Calculations on monoclinic C28H32CdO9 (space group C2) with HSE06+D3(BJ) yield a theoretical electronic band gap of 3.75 eV.
With HSE06, we obtain for SiO2 (space group P1) (+2% uniaxial strain along [100], other dimensions held) a theoretical electronic band gap of 7.50 eV. When unstrained SiO2 (amorphous, fused silica) is measured, the band gap is 9.0 eV (298 K).
Calculations on hcp Ru (under biaxial strain of +1.6% in the (0001) plane, other dimensions fixed) with HSE06 yield a theoretical electronic band gap of 0.00 eV. Experimentally, unstrained Ru (hexagonal, P63/mmc) has a band gap of 0 eV (a metal, no gap).
Calculations on tetragonal CsRbCu2F6 (space group I422) (at a pressure of 4 GPa) with HSE03 yield a theoretical electronic band gap of 0.00 eV.
Calculations on cubic Li4HF3 (space group Pm-3m) (-0.75% [111] uniaxial strain) with HSE06 yield a theoretical electronic band gap of 8.66 eV.
With HSE06, we obtain for MgNa2SnSe4 (space group I-4) a theoretical electronic band gap of 2.77 eV.
With r2SCAN+D3(BJ), we obtain for rhombohedral GaSb2Se (space group R3m) (sheared by +3.6% between the [0001] and [11-20] axes) a theoretical electronic band gap of 0.00 eV.
With PBEsol+DMFT, we obtain for cubic Fe3CuO (space group Pm-3m) a theoretical electronic band gap of 0.00 eV.
Calculations on triclinic C2H6N10O2 (space group P-1) (at a pressure of 4 GPa) with HSE06+D3(BJ) yield a theoretical electronic band gap of 4.32 eV.
Calculations on cubic Ba2CdUO6 (space group Fm-3m) with HSE06 yield a theoretical electronic band gap of 3.68 eV.
Calculations on Nb3WPt8 (space group Immm) with HSE06 yield a theoretical electronic band gap of 0.00 eV.
With MS0, we obtain for Hg3STe2 (space group C2) (C2 order with 38% unlike pairs) a theoretical electronic band gap of 1.06 eV.
With r2SCAN, we obtain for orthorhombic GeSi7C2 (space group Imm2) (sheared by +1.5% between the [010] and [001] axes) a theoretical electronic band gap of 0.00 eV.
Calculations on orthorhombic I (space group Cmce) with evGW0@r2SCAN yield a theoretical electronic band gap of 2.55 eV. Experiment gives it a band gap of 1.3 eV.
Calculations on monoclinic C8H2F4O4 (space group C2/m) (at a pressure of 4.5 GPa) with r2SCAN+D3(BJ) yield a theoretical electronic band gap of 4.21 eV.
Calculations on Cu3VS3Te (space group R3m) with HSE06 yield a theoretical electronic band gap of 1.72 eV.